Compound & Space group & Case & Functional & Remark & Mean electron effective mass [electron masses] & experimental value \\
\hline
ordered W$_{0.25}$Mo$_{0.75}$Se$_2$ & No. 187 & -3% biaxial strain in the (0001) plane & r2SCAN+D3(BJ) & - & 0.48 & - \\
AgK$_5$O$_2$Se & No. 123 & +2% uniaxial strain along [001], other dimensions held & PBEsol+D3 & - & 0.45 & - \\
hexagonal barium fluoride & - & - & GGA-PBEsol & - & 0.59 & - \\
BaSBr & No. 12 & - & r²SCAN & - & 0.70 & - \\
ordered AcY$_2$O$_4$I$_{0.5}$Br$_{0.5}$ & No. 139 & on the lattice of Ac2La4O8IBr & r²SCAN & - & 0.41 & - \\
ramsdellite titanium dioxide & No. 62 & +3% uniaxial strain along [010] & GFN1-xTB (tight binding) & doubtful & 3.78 & unstrained TiO2 (anatase, I41/amd): electron mass 1 m_e (smallest effective mass, slightly oxygen-deficient) \\
tetragonal lead(II) oxide & - & +4.5% shear strain between [100] and [001] & TASK & - & 0.36 & - \\
Sr$_4$SbAsBr$_2$ & No. 11 & - & AM05 & - & 0.23 & - \\
Ga$_2$ZnSeTe$_3$ & No. 5 & - & r²SCAN & - & 0.22 & - \\
In$_2$Sr$_3$O$_5$Se & No. 123 & - & r²SCAN & - & 0.23 & - \\
Cs2PbF6 & Fm-3m & - & GGA-PBEsol & - & 1.10 & - \\
Bi2GeO5 & Cmc21 & +2% biaxial strain in the (100) plane, other dimensions held & GGA-PBEsol & - & 0.47 & - \\